DFT results

compound, symmetry, case, functional, remark, result
bare W(110) slab, -, "reaction HfI4 → HfI3* + I* at a full inhibitor layer of trimethoxy(propyl)silane (bound by Si(nPr)(OMe)3 → SiC5H13O2* + CH2O* + ½ H2; 2.0 per nm²), less one molecule per cell,, slab cell with a surface area of 1.48 nm²", optB88-vdW//r2SCAN+rVV10, not checked against measurements; its electronic state is in doubt; the reference layer relaxed to a lower form, "transition-state level, with the zero of energy at the separated reactants -3.71 eV; activation energy Ea referenced to the adsorbed state 0.25 eV; transition-state energy difference between the inhibited and uninhibited surfaces (inhibited − uninhibited, each at its best site) 0.76 eV; ΔE_rxn (separated reactants → adsorbed products) -3.69 eV"
amorphous oxide of Ga and Zn in the atomic ratio 5:1, -, "Ga atom (bonded to 4 O at 1.82 to 1.86 Å) (the 3rd highest in coupling of 3 such), quenched sample no. 1, free of defects", LAK on r2SCAN geometries, such values missed their lab check; a learned potential made the glass, ⁷¹Ga quadrupolar coupling constant C_Q -8.0 MHz
(101)-oriented alpha-cristobalite SiO2 with 4.9 Q3 Si-OH surface sites per nm², -, "band of the scissor of SiH2 bonded to I and O (one mode per cell) at the reacting site before the step O-SiH2I* + H2O → O-SiH2(OH)* + HI (earlier: SiH2I2 binds at O-H and loses I as HI), A_cell = 1.6 nm²", rev-vdW-DF2, not checked against measurements, IR intensity per cell from the dynamic dipole normal to the surface 8.3 km/mol
"atomic Cl adsorbed on aminated monoclinic HfO2(001), with 3.8 bridging NH2 and 3.8 bridging OH per nm²", -, coverage 0.95 per nm², HSE06-D3//r2SCAN+rVV10, "not checked against measurements; the surface is metastable, as it has a lower form", adsorbate binding energy Eb (more negative = stronger binding) -1.35 eV; Ead referenced to 0.5 Cl2 -0.04 eV
amorphous indium gallium zinc oxide with an atomic ratio of In:Ga:Zn = 4:1:1, -, "O atom (bonded to 2 In and 1 Ga; 2.72 Å from the defect) at interstitial H (charge -1; as a hydroxyl; nearest metals In at 2.4 Å, In at 2.4 Å, In at 2.5 Å, In at 2.9 Å and Ga at 3.0 Å)", r²SCAN, "not checked against measurements; a learned potential made the glass; metals trap two of the electrons, and in HSE06 such forms are almost never as stable as charge +1; includes a lasting rearrangement of the glass; without the cell's charged background, about 0.2 eV higher per unit of positive charge; with the core hole its sign may differ", "O 1s binding energy shift in the initial-state approximation, relative to the O mean in the pristine film 0.26 eV; O 1s binding energy shift in the initial-state approximation, relative to the same atom without the defect -0.15 eV"
bare Ru(0001) slab, -, "reaction MoCl5 → MoCl5* (between the inhibitors) at a full inhibitor layer of butanethiol (bound by BuSH → C4H9S* + ½ H2; 5.7 per nm²), less one molecule per cell,, slab cell with a surface area of 1.57 nm²", rev-vdW-DF2//r2SCAN+rVV10, "not checked against measurements; the adsorbed precursor is ionized, so this holds only at about one per cell; the inhibitors move aside, over an unknown barrier; the top may be a constrained point on the way into the layer", activation energy Ea referenced to the adsorbed state 0.43 eV
the gas-phase ion-pair formation e⁻ + Ti(tBu)Cl3 → TiCl3⁻ + tBu⁺ + e⁻, -, -, PBE0-D3(BJ)//ωB97X-D3(BJ), not checked against measurements, thermochemical threshold at 0 K 6.57 eV
Si, Fd-3m, "in biaxial tension in (100), equal strains in the plane, free along its normal", r²SCAN, -, initial slope of the equibiaxial stress–strain curve 185 GPa